DFT results

cubic CsSnBr3, +2.4% (001) biaxial strain, out-of-plane dimension fixed by DFT (PBEsol) → mean electron effective mass 0.11 electron masses